Simulation summary

r2SCAN+rVV10 run on ordered Mg1.5Zn0.5ScAu [P-4m2], substitutional Ni impurity at the Zn site, 1 in 4 finished: electronic DOS in a window of about ±0.4 eV centered on the Fermi energy = 0.462 states/eV per atom
LDA run on Ti6CuAl5 [Cmmm], substitutional Nb impurity at the Ti site (next to 6 Al, 2 Cu and 4 Ti), 1 in 18 finished: electronic DOS in a window of about ±0.4 eV centered on the Fermi energy = 0.904 states/eV per atom
PBEsol run on SrIr2In2 [P4/nmm] finished: electronic DOS in a window of about ±0.4 eV centered on the Fermi energy = 0.443 states/eV per atom
PBEsol run on Ba5As2 [C2/c] finished: electronic DOS in a window of about ±0.4 eV centered on the Fermi energy = 0.978 states/eV per atom
PBEsol run on Rh3NiAl6 [P3m1], neutral missing Rh atom (site 2 of 3), 30-atom cell finished: electronic DOS in a window of about ±0.4 eV centered on the Fermi energy = 0.450 states/eV per atom
vdW-DF3-opt1 run on Ba4Ag2Ga [R-3m] finished: electronic DOS in a window of about ±0.4 eV centered on the Fermi energy = 0.842 states/eV per atom
PBEsol run on YPt2Ge2 [P4/nmm], neutral C interstitial, 30-atom cell finished: electronic DOS in a window of about ±0.4 eV centered on the Fermi energy = 0.446 states/eV per atom
LDA run on Sc6CrTe2 [P-62m], substitutional I impurity at the Te site, 1 in 6 finished: electronic DOS in a window of about ±0.4 eV centered on the Fermi energy = 0.847 states/eV per atom
OFR2 run on Ag2Cu3Al8 [Cmmm] finished: electronic DOS in a window of about ±0.4 eV centered on the Fermi energy = 0.250 states/eV per atom
PBEsol run on HfMn2Pt9 [P4/mmm], neutral missing Pt atom (site 4 of 4), 24-atom cell finished: electronic DOS in a window of about ±0.4 eV centered on the Fermi energy = 0.694 states/eV per atom, DOS spin polarization near EF = 30.56 %, net magnetic moment of the simulation cell (spin only) = 16.68 μ_B, largest atomic spin magnetic moment = 3.846 μ_B
GAM run on Mg5Rh6Sn [C2/m], neutral Rh vacancy (next to 6 Mg and 2 Sn), 36-atom cell finished: electronic DOS in a window of about ±0.4 eV centered on the Fermi energy = 0.504 states/eV per atom
PBEsol run on ordered GaP0.25As0.25Sb0.5 [R3m] finished: electronic DOS in a window of about ±0.4 eV centered on the Fermi energy = 0.058 states/eV per atom
LDA run on Ru2CoCu4Al [R3m], substitutional Pb impurity at the Al site, 1 in 4 finished: electronic DOS in a window of about ±0.4 eV centered on the Fermi energy = 0.863 states/eV per atom, DOS spin polarization near EF = -16.30 %, net magnetic moment of the simulation cell (spin only) = 8.089 μ_B, largest atomic spin magnetic moment = 1.442 μ_B
PBEsol run on Mg5Si3 [I4/mcm], Pb substituting for Si (5-fold site), 16.7% Pb finished: electronic DOS in a window of about ±0.4 eV centered on the Fermi energy = 0.384 states/eV per atom
r²SCAN run on Zr3O [R-3c], substitutional Ga impurity at the Zr site, 1 in 24 finished: electronic DOS in a window of about ±0.4 eV centered on the Fermi energy = 0.558 states/eV per atom
LDA run on Ag7Al [P4/mmm], neutral missing Ag atom (site 3 of 4), 32-atom cell (remark: doubtful) finished: electronic DOS in a window of about ±0.4 eV centered on the Fermi energy = 0.311 states/eV per atom
r²SCAN run on La2PtAuGe4 [P-1] (remark: doubtful) finished: electronic DOS in a window of about ±0.4 eV centered on the Fermi energy = 0.314 states/eV per atom
r²SCAN run on Y3ZrAs4 [Cmmm] finished: electronic DOS in a window of about ±0.4 eV centered on the Fermi energy = 0.249 states/eV per atom
r²SCAN run on infinite-layer CaCuO2, substitutional P impurity at the O site, 1 in 16 finished: electronic DOS in a window of about ±0.4 eV centered on the Fermi energy = 0.279 states/eV per atom
GAM run on IrPdCuGa [F-43m], neutral Cu-on-Ga antisite, 32-atom cell finished: electronic DOS in a window of about ±0.4 eV centered on the Fermi energy = 0.586 states/eV per atom
SOGGA11 run on B2 PdAl, substitutional W impurity at the Pd site, 1 in 16 finished: electronic DOS in a window of about ±0.4 eV centered on the Fermi energy = 0.363 states/eV per atom
HISS run on La4SbN2 [P2_1/m], neutral missing La atom (16-fold site), 28-atom cell finished: electronic DOS in a window of about ±0.4 eV centered on the Fermi energy = 0.439 states/eV per atom
PBEsol run on half-Heusler NiMnSb [F-43m] finished: electronic DOS in a window of about ±0.4 eV centered on the Fermi energy = 0.299 states/eV per atom, DOS spin polarization near EF = 70.43 %, largest atomic spin magnetic moment = 3.544 μ_B; vs experimental value: ordered moment = 3.85 μB (half-Heusler, for Mn, spin moment only, XMCD sum rules)
HSE06 run on ordered SrPtGa0.5Al0.5 [C2/c], neutral Al interstitial, 24-atom cell finished: electronic DOS in a window of about ±0.4 eV centered on the Fermi energy = 0.449 states/eV per atom